{"formula": "Cl8Hg2Os", "sg": "C2/m", "xc": "r2SCAN+rVV10", "shortest Os–Cl distance [Å]": 2.28, "shortest Hg–Cl distance [Å]": 2.39}